First-principles data

reaction RuCp(CO)2* → RuCp(CO)* + CO* on Ru(0001) by r2SCAN+rVV10//rev-vdW-DF2 (remark: the same calculation in rev-vdW-DF2 missed its lab check) => activation energy from the adsorbed reactant 0.34 eV
decomposition of surface-bound CH<sub>3</sub>CHC(O)CHCHCCH to surface-bound CH<sub>2</sub>CHC(O)CHCHCCH and hydrogen adatom on Mo(110) by r2SCAN+rVV10//rev-vdW-DF2 (remark: the same calculation in rev-vdW-DF2 missed its lab check) => activation energy from the adsorbed reactant 0.41 eV